Simulation summary

Compound	Symmetry	Case	Theory	Remark	Result	experiment
Zr2Sn3S7Se3	P1, No. 1	-	HSE06+D3(BJ)	-	calculated largest energy gap near the Fermi level 1.414 eV; calculated energy gap between occupied and unoccupied states 1.414 eV	-
dimagnesium carbide	Fm-3m, No. 225	-	M05	-	calculated largest energy gap near the Fermi level 1.821 eV; calculated energy gap between occupied and unoccupied states 1.821 eV	-
AcGaF6	R-3m, No. 166	neutral F vacancy defect, 24-atom host supercell	revPBE0	-	calculated largest energy gap near the Fermi level 4.601 eV; calculated energy gap between occupied and unoccupied states 2.910 eV; total spin moment m_s of the cell 1 μB; highest spin magnetic moment among all atomic sites 0.179 μB	-
nickel metaborate	C2/c, No. 15	-	B3PW91	not the ground state	calculated largest energy gap near the Fermi level 4.799 eV; calculated energy gap between occupied and unoccupied states 4.799 eV; highest spin magnetic moment among all atomic sites 1.718 μB	-
ordered chalcopyrite zinc tin phosphide	-	-	B3LYP	-	calculated largest energy gap near the Fermi level 1.902 eV; calculated energy gap between occupied and unoccupied states 1.902 eV	band gap = 1.45 eV (298 K)
KNa2AcI6	R3, No. 146	neutral I self-interstitial, 30-atom host supercell	HSE06 hybrid DFT	-	calculated largest energy gap near the Fermi level 3.869 eV; calculated energy gap between occupied and unoccupied states 0.461 eV; total spin moment m_s of the cell 1 μB; highest spin magnetic moment among all atomic sites 0.420 μB	-
K3TeH	Pm-3m, No. 221	-	HISS	-	calculated largest energy gap near the Fermi level 4.143 eV; calculated energy gap between occupied and unoccupied states 4.143 eV	-
GeSi11	R3, No. 146	-	GW (G0W0@r2SCAN)	-	calculated largest energy gap near the Fermi level 0.907 eV; calculated energy gap between occupied and unoccupied states 0.907 eV	-